First-principles data

According to EV93, a Cd2SnGeAs4(100) slab (#82) (t_film = 15.1 Å) has an electron affinity of 3.58 eV.
At the GGA-PBEsol level, the Y_{In}^0 defect in InYAl2N4 (#156) (biaxial ε∥ = +3%, (0001) plane in the ordered lattice's basis, cell size 32 atoms) shows a theoretical largest Eg near the Fermi energy of 1.557 eV and a theoretical gap between the highest occupied and lowest unoccupied levels of 1.557 eV.
According to optB88-vdW, ZrTiTaGe2 (#65) has a D(E) averaged from about 0.4 eV below to about 0.4 eV above EF of 0.550 states/eV per atom and a formation energy referenced to the P4/mbm phases of Ti2TaGe2 and Zr2TaGe2 of 18.33 meV atom⁻¹.
At the LDA level, a Ba2GaSnAs(100) slab (#11) (t_film = 22.6 Å) shows a work function of 2.59 eV.
According to GGA-PBEsol, the (010) surface of Au2GeBi2 (P-1) (12.0 Å film) has a work function of 4.12 eV.
At the BEEF-vdW level, a neutral Sn-on-Si antisite (next to 2 C and 2 Ge) in SnSi7C2Ge6 (Imm2) (32-atom cell, from the pure elements) (remark: doubtful: it includes the strain energy of another functional's geometry) shows an energy of formation of -0.54 eV.
At the LDA level, a (10-10)-oriented surface of triiron aluminide (Fe3Al) (#194) (t_film = 8.8 Å) (remark: doubtful: it includes the strain energy of another functional's geometry) shows a γ_surf of 2.41 J m-2.
At the r²SCAN level, a PdCu2(001) slab (#139) (t_film = 13.4 Å) shows a theoretical electronic band gap of 0.00 eV.
According to LDA, a ScTeSe(010) slab (#63) (t_film = 21.7 Å) (remark: doubtful: it includes the strain energy of another functional's geometry) has a γ_surf of 0.69 J m-2.
At the r²SCAN level, a Mn3Ge(311) slab (#221) (t_film = 6.5 Å) shows a D(E) averaged from about 0.2 eV below to about 0.2 eV above EF of 0.717 states/eV per atom, a spin polarization near the Fermi level of -25.44 % and a maximum spin magnetic moment on a single atom of 4.226 μB.
According to r²SCAN, Ba8GaFe3Se4 (#8) has a density ρ of 4.661 g/cm3, a mean distance to the closest neighbouring atom of 3.074 Å, a cell length a of 9.546 Å, a unit-cell edge length b of 9.047 Å, a c-axis length of 13.84 Å and a conventional-cell β of 99.94 degrees.
At the HSE level, Hf6ZrTiN2 (#225) shows a theoretical electronic band gap of 0.00 eV.
At the GGA-PBEsol level, a NaHg(001) slab (#63) (t_film = 5.1 Å) shows a mean distance to the closest neighbouring atom of 3.048 Å, a slab thickness between the outermost nuclei of 3.463 Å and a closest atom–atom distance of 2.929 Å.
At the LDA level, a V3Mo(001) slab (#63) (t_film = 8.6 Å) shows a work function of 5.16 eV.
According to HSE, the Be_{Si} defect in β-molybdenum disilicide (on 1 of 18 sublattice sites) (remark: doubtful: it includes the strain energy of another functional's geometry) has a ΔE_sub of 0.13 eV.
According to GGA-PBEsol, Fe7Co (#187) has a cell length a of 2.428 Å, a c-axis length of 15.39 Å, a density ρ of 9.507 g/cm3, a mean distance to the closest neighbouring atom of 2.373 Å and a closest atom–atom distance of 2.361 Å.
At the SevenNet-l3i5 (machine-learned potential) level, NaCu3ZrTe2S2 (Cmm2) shows a Voigt–Reuss–Hill shear modulus of 15.74 GPa, an isotropic Young's modulus in the Voigt–Reuss–Hill (VRH) scheme of 41.57 GPa, a largest normal-mode wavenumber at the simulation cell's Brillouin-zone center of 394.8 1/cm, a VRH Poisson's ratio of 0.321, a longitudinal wave velocity of the polycrystalline aggregate of 3.525 km/s and a transverse sound velocity vt of the polycrystalline aggregate of 1.810 km/s.
According to r2SCAN+SOC, Ti substituting for V in NiV2S4 (P-1) (1 in 10) has a D(E) averaged from about 0.4 eV below to about 0.4 eV above EF of 0.676 states/eV per atom.
At the r²SCAN level, W2Ru3Pt (P1) shows a D(E) averaged from about 0.4 eV below to about 0.4 eV above EF of 0.900 states/eV per atom.
At the r2SCAN+rVV10 level, a Ca2Hf3O8(100) slab (#12) (t_film = 15.7 Å) (remark: doubtful: it includes the strain energy of another functional's geometry) shows a γ_surf of 0.99 J m-2.
At the PET-MAD-S 1.6 (machine-learned potential) level, an ordered In0.5Ga0.5Sb(100) slab (#31) (t_film = 11.1 Å) shows a γ_surf of 0.49 J m-2.
According to r²SCAN, Cs substituting for Rb (6-fold site) in Rb4CdBr6 (R-3c) (1 in 16) has a cell length a of 13.10 Å, a c-axis length of 16.54 Å, an average distance from the dopant site to its 6 nearest neighbors of 3.483 Å and a relative change in volume per atom of 0.910 %.
According to r2SCAN+SOC, a Sr2NbN3(001) slab (#15) (t_film = 6.2 Å) has a VBM depth below vacuum of 3.87 eV.
At the HSE level, Sr2La2CoTe2O12 (#148) (remark: doubtful: two programs disagree under PBEsol) shows a maximum spin magnetic moment on a single atom of 2.707 μB.